| Formula | Case | Method | Remark | ¹¹⁵In NMR quadrupolar coupling parameter C_Q [MHz] | Asymmetry parameter η of the electric field gradient tensor |
|---|---|---|---|---|---|
| amorphous oxide with a metal composition of In:Ga:Zn = 5:1:3 | In atom (bonded to 6 O; 3.95 Å from the defect) at an O vacancy holding two H (charge 0; as two H on metals; the missing O was bonded to 2 In and 1 Zn; nearest metals In at 2.1 Å, In at 2.1 Å, Zn at 2.2 Å, In at 3.2 Å and Zn at 3.2 Å) | r2SCAN | such values missed their lab check, which had only other elements; a learned potential made the glass | 149 | 0.66 |